Q: What does AM05 give for Cu2Cs2Cl2IBr in Amm2 (remark: doubtful)?
A: The orientationally averaged effective hole mass (harmonic average) is 3.156 m_e.

Task: estimate the PET-MAD-S 1.6 (machine-learned potential) result for ordered Ge0.25Si0.75 in P-6m2 ((0001) plane strained biaxially by -3%).
Answer: atomic volume 19.8 Å^3/atom

Task: estimate the PET-MAD-S 1.6 (machine-learned potential) result for InSc2Y3N6 in P4/mmm.
Answer: bulk modulus B0 162 GPa

Q: What does TASK give for AuK4Br2Cl in P2/m (remark: doubtful)?
A: The orientationally averaged effective hole mass (harmonic average) is 2.716 m_e.